B2GP-PLYP-D3(BJ)//ωB97X-D3(BJ) run on the gas-phase ion-pair formation e⁻ + MoMeF → MoF⁺ + CH3⁻ + e⁻ (remark: not checked against measurements) finished: thermochemical threshold at 0 K = 10.39 eV
HSE06 run on ordered Hf0.5Zr0.5O2 [Pc], complex formed by a substitutional C impurity at the O site and a missing O atom, an ordered alloy, in its lowest form at each charge (remark: its two charges lie on unlike sites or axes; not checked against measurements) finished: (0/-2) thermodynamic transition level above the valence band edge = 4.43 eV, shift per unit pressure of the (0/-2) defect level measured from the valence band edge, ET − EV = 7 meV/GPa, d[EC − ε(0/-2)]/dP = 4 meV/GPa